Computed values

* amorphous HfO2 with 6.7 OH/nm², reaction O-[C3H9Si]* + LaCp3 → O-La(C5H5)2* + [C3H9Si]C5H5 (LaCp3 = tris(cyclopentadienyl)lanthanum) at a full inhibitor layer of (dimethylamino)trimethylsilane (bound by SiMe3(NMe2) + H* → SiC3H9* + C2H7N; 2.5 per nm²), 1.19 nm² surface unit cell: r²SCAN+rVV10 (remark: one patch of a glass that a learned potential made) reacting Si-C distance at the transition state 2.12 Å, reacting La-O distance at the transition state 2.56 Å, reacting Si-O distance at the transition state 2.18 Å, TS La–C distance (reacting, shortest of 5) 2.89 Å, largest of 5 reacting La–C interatomic distances at the saddle point 3.07 Å
* amorphous SiO2 with 4.1 OH/nm², reaction O-[C3H9Si]* + AlHMe2 → O-AlHMe* + [C3H9Si]Me (AlHMe2 = hydridodimethylaluminium) at a full inhibitor layer of (dimethylamino)trimethylsilane (bound by SiMe3(NMe2) + H* → SiC3H9* + C2H7N; 2.8 per nm²), 1.45 nm² surface unit cell: r²SCAN+rVV10 (remark: one patch of a glass that a learned potential made; the slab has a lower form) reacting Si-C distance at the transition state 2.35 Å, reacting Al-O distance at the transition state 1.80 Å, reacting Si-O distance at the transition state 2.02 Å, reacting Al-C distance at the transition state 2.05 Å